formula  case  method  remark  vertical transition level relative to the a-In₂O₃ valence band maximum, q = 0 → +1 [eV]  Franck-Condon relaxation energy in charge state +1 after the vertical transition from 0 [eV]  ΔQ (+1/0) [amu^½ Å]
H interstitial near the amorphous HfO₂/amorphous In₂O₃ interface  6.8 Å inside a-In₂O₃ from interface 2, coordinated by 1 O (q = +1) or 2 In (q = -1)  hybrid DFT (HSE06)  one site in one model; one charge is only metastable; not converged with the cell's size; this method missed its lab check; includes rebonding  0.31  5.64  14.8